[r2SCAN+rVV10 with HSE06 band edges] MgAgAs-type HoAuSn (110)/cubic ScPtSb (110) heterojunction (remark: 4f levels left out): valence band offset E_v(film) − E_v(substrate) = 0.0751 eV, conduction band offset E_c(film) − E_c(substrate) = -0.662 eV
[r2SCAN+rVV10 with HSE06 band edges] rhombohedral LaAlO₃ (0001)/orthorhombic Sr₂Ge (100) heterojunction: valence band offset E_v(film) − E_v(substrate) = -4.87 eV, conduction band offset E_c(film) − E_c(substrate) = -0.413 eV
[r2SCAN+rVV10 with HSE06 band edges] matlockite-type BaHCl (001)/HfO₂ (001) (Pbca) heterojunction: valence band offset E_v(film) − E_v(substrate) = 1.85 eV, conduction band offset E_c(film) − E_c(substrate) = 0.270 eV
[r2SCAN+rVV10 with HSE06 band edges] cubic CrN (100)/trigonal Te (10-10) heterojunction: valence band offset E_v(film) − E_v(substrate) = -0.567 eV, conduction band offset E_c(film) − E_c(substrate) = 0.640 eV
[r2SCAN+rVV10 with HSE06 band edges] trigonal BaMg₂As₂ (0001)/cubic Ge (111) heterojunction: valence band offset E_v(film) − E_v(substrate) = -0.822 eV, conduction band offset E_c(film) − E_c(substrate) = 0.0803 eV
[r2SCAN+rVV10 with HSE06 band edges] P-3m1 Ge2As2Te5(0001) on P-3m1 La2O2S(0001): valence band offset E_v(film) − E_v(substrate) = 1.02 eV, conduction band offset E_c(film) − E_c(substrate) = -2.61 eV
[r2SCAN+rVV10 with HSE06 band edges] rhombohedral Sb₂Te₃ (0001)/orthorhombic SrH₂ (001) heterojunction: valence band offset E_v(film) − E_v(substrate) = 0.635 eV, conduction band offset E_c(film) − E_c(substrate) = -3.36 eV
[r2SCAN+rVV10 with HSE06 band edges] cubic PbSe (111)/hexagonal ZnS (0001)A [4H polytype] heterojunction, fit 2: valence band offset E_v(film) − E_v(substrate) = 2.38 eV, conduction band offset E_c(film) − E_c(substrate) = -0.751 eV
[r2SCAN+rVV10 with HSE06 band edges] K2NiF4-type Ba₂ZrS₄ (001)/cubic ZnSe (100) heterojunction: valence band offset E_v(film) − E_v(substrate) = -0.944 eV, conduction band offset E_c(film) − E_c(substrate) = -1.92 eV
[r2SCAN+rVV10 with HSE06 band edges] hexagonal WSe₂ (0001)/trigonal SrGeTeO₆ (0001) heterojunction: valence band offset E_v(film) − E_v(substrate) = 0.821 eV, conduction band offset E_c(film) − E_c(substrate) = -3.01 eV
[r2SCAN+rVV10 with HSE06 band edges] R-3m RbYS2(0001) on F-43m GaAs(111)A, fit 2: valence band offset E_v(film) − E_v(substrate) = 0.816 eV, conduction band offset E_c(film) − E_c(substrate) = 2.73 eV
[r2SCAN+rVV10 with HSE06 band edges] cubic SrTiO₃ (110)/cubic CdTe (110) heterojunction: valence band offset E_v(film) − E_v(substrate) = -2.30 eV, conduction band offset E_c(film) − E_c(substrate) = -0.259 eV